Q: What does PBEsol give for cubic lead nickel tungstate (Pb2NiWO6) (Fm-3m, No. 225)?
A: The E_f is -1.52 eV/atom.

Experiment gives Ta2O5 (orthorhombic) a formation enthalpy of -2048 kJ/mol, or -3.032 eV/atom.
Task: estimate the PBEsol result for orthorhombic tantalum pentoxide (Ta2O5) (Cmmm, No. 65) (remark: doubtful: it includes the strain energy of another functional's geometry).
Answer: E_f -2.90 eV/atom

Task: estimate the MACE-MPA-0 (machine-learned potential) result for fully lithiated graphite (LiC6).
Answer: E_f -0.12 eV/atom

In the lab, TiBr3 (R-3) shows a formation enthalpy of -551.9 kJ/mol (trigonal, 298 K).
Task: estimate the PBE+D3(BJ) result for alpha-titanium tribromide.
Answer: E_f -1.45 eV/atom

Task: estimate the PBEsol result for rhombohedral RuIrSi4 (R-3m, No. 166).
Answer: E_f -0.44 eV/atom

Task: estimate the PBEsol result for an isolated sheet of 1T-titanium diselenide (1 layer) (remark: doubtful: it includes the strain energy of another functional's geometry).
Answer: E_f -1.11 eV/atom

In the lab, OsSi (P213) shows a formation enthalpy of -65.2 kJ/mol (298 K).
Q: What does PET-MAD-S 1.6 (machine-learned potential) give for B20 osmium monosilicide?
A: The E_f is -0.36 eV/atom.

Task: estimate the PBE result for monoclinic HfZr2N3 (C2/m, No. 12).
Answer: E_f -1.76 eV/atom